Calculated properties

compound	space group	system	method	remark	result
Sm2B4O9	P-1	-	an optimally tuned hybrid (PBE-based)	4f levels left out	computed lowest direct band gap minus fundamental band gap from the optimally tuned hybrid 0.03 eV; short-range HFX fraction αSR (tuned) 30.6 %; Wannier spread Ω of the orbital used for tuning 1.17 Å²
KCa3Al3Ge3O14	Cm	-	r2SCAN meta-GGA	-	mass per unit volume 3.51 g/cm3; energy relative to competing phases 52 meV atom⁻¹; cohesion energy 5.62 eV per atom
ordered PtSe0.25S0.75	No. 3	-	Meep, on r2SCAN with the gap of HSE06	-	wire-grid extinction ratio (ER) at λ = 193 nm 27.8 dB; wire-grid transmittance T at λ = 193 nm 28 %
BaTeF	P4/nmm	(111) surface	r2SCAN meta-GGA	-	E_surf 0.20 J m-2
YMg3As3	R-3	-	GLLB-SC	-	computed ΔEg (smallest vertical gap minus band gap, GLLB-SC) 0.65 eV
Ag2MgGeSe4	No. 121	temperature: 300	r2SCAN meta-GGA	-	c-axis lattice thermal conductivity at room temperature from the Boltzmann transport equation with r2SCAN 0.56 W/(m·K)
stannite Cu2HgSnTe4	-	temperature: 300, bands: hse06	Boltzmann transport at a constant relaxation time (r2SCAN's bands fitted to HSE06's, with spin-orbit coupling)	-	undoped Seebeck coefficient at room temperature -176 uV/K
UMgAsN	P4/nmm	-	HSE06 hybrid DFT	-	computed energy band gap 0.55 eV
ScTi2B6	No. 191	spin-orbit: if heavy	r2SCAN meta-GGA	-	ρph(300 K) along the best-conducting direction (r2SCAN, SOC-corrected where applicable) 6.73 μΩ cm; maximum-to-minimum directional resistivity ratio from r2SCAN with any spin-orbit coupling correction 1.87; r2SCAN Ziman electron-phonon resistivity at 77 K, SOC-corrected where applicable 0.18 μΩ cm; (1/ρ)(dρ/dT) of the phonon-limited resistivity at room temperature in r2SCAN with any SOC correction 0.556 % per K; τ_Drude (300 K, r2SCAN, SOC-corrected where applicable) 32.2 fs; unscreened plasma frequency (r2SCAN, spin-orbit corrected where applicable) 4.37 eV
KBaAu4	P6/mmm	(10-13) surface	r2SCAN meta-GGA	-	work function 2.91 eV
Cu2SiTe3	No. 9	-	perturbation theory (r2SCAN)	-	ε∞ used in AMSET 14.4
ZnGaAlGeN4	No. 82	-	HSE06 hybrid DFT	-	V/N 11.1 Å3/atom
BaTi5N6	No. 129	-	r2SCAN meta-GGA	-	magnetic moment 0.00 μB/atom
LiCu2Sn	Fm-3m	-	G0W0 from r2SCAN	-	G0W0 quasiparticle lifetime of electrons 2 eV above the Fermi level 23.4 fs; G0W0 electron inelastic mean free path at 2 eV 20.8 nm; G0W0 electron inelastic mean free path at 5 eV 4.1 nm; τh at 2 eV (G₀W₀) 12.5 fs; G0W0 hole inelastic mean free path at 2 eV 6.5 nm
SnBi3Sb6	No. 160	-	r2SCAN+rVV10, from the Fermi surface	-	average plasma frequency 3.19 eV
MgBeO2	No. 156	-	r2SCAN+U	-	magnetic moment 0.00 μB/atom
CdP	No. 61	-	r2SCAN+rVV10	-	shear modulus 33 GPa; tensile modulus 86 GPa
CaMgB4	P6/mmm	spin-orbit: if heavy	linear response in r2SCAN	-	electron-phonon coupling strength 0.79
NaCaTiTaO6	No. 4	-	r2SCAN meta-GGA	-	V/N 11.5 Å3/atom
boron nitride	No. 194	carriers: holes	a thermal average over PBEsol's bands (fitted to HSE06's)	-	hole conductivity effective mass (HSE06 bands) 1.179 m0
Hf2VB6	No. 191	-	r2SCAN+rVV10	-	computed energy band gap 0.00 eV
SnSb2	No. 191	-	r2SCAN+rVV10	-	V/N 27.9 Å3/atom
Pb2SeS	R-3m	temperature: 900, bands: hse06, carriers: electrons, doping: 19	perturbation theory (r2SCAN)	-	ε∞ used in AMSET 15.9
SiO(SO3)	No. 33	(011) surface plane	r2SCAN+rVV10	-	E_surf 0.93 J m-2
LuSe2	No. 71	-	r2SCAN meta-GGA	-	chroma in the L*a*b* color space 20; intermediate-to-maximum principal plasma frequency ratio 0.32; −ε1/ε2 at 1064 nm 1.10
ordered Sn0.5Ge0.5S	No. 11	-	strained cells' levels (r2SCAN, without spin-orbit coupling)	-	electron DP constant 2.3 eV
CuAuAs2Te2	P21/c	-	r2SCAN's bands fitted to HSE06's (with spin-orbit coupling)	-	band gap used in the calculation (HSE06 with spin-orbit coupling) 0.61 eV
AcTaO4	Pca21	-	HSE06 hybrid DFT	-	computed energy band gap 4.98 eV
BeGa2S4	No. 82	-	r2SCAN+rVV10	-	energy separation to the next conduction band at the CBM 0.08 eV; minimum splitting between the top two valence bands near the VBM 0.00 eV; hole effective mass in the lightest direction 0.73 m0; maximum eigenvalue of the hole effective-mass tensor 1.02 m0; depth of the highest opposite-spin valence state below the valence band maximum 0.00 eV; vertical energy spacing from the valence band edge to the next band below 0.00 eV
Cs2RbBi2NbV2O12	C2/c	temperature: 300	r2SCAN meta-GGA	-	c-axis lattice thermal conductivity at room temperature from the Boltzmann transport equation with r2SCAN 0.97 W/(m·K)
Np2Fe3Co	No. 194	-	r2SCAN meta-GGA	-	magnetic moment 0.03 μB/atom
ordered Mg0.5Zn0.5Br2	No. 63	-	r2SCAN meta-GGA	-	r2SCAN phonon thermal conductivity in the a direction at room temperature from Boltzmann transport theory 1.75 W/(m·K); phonon thermal conductivity along b at room temperature from r²SCAN Boltzmann transport calculations 1.50 W/(m·K); c-axis lattice thermal conductivity at room temperature from the Boltzmann transport equation with r2SCAN 1.32 W/(m·K); phonon mean free path at 50% cumulative lattice thermal conductivity at room temperature (BTE, r2SCAN) 18.0 nm; mean κ_lat at room temperature with no phonon–isotope scattering (r2SCAN phonon BTE) 1.53 W/(m·K); four-phonon contribution to the total scattering rate of heat-carrying phonons at room temperature (BTE, r2SCAN) 12.0 %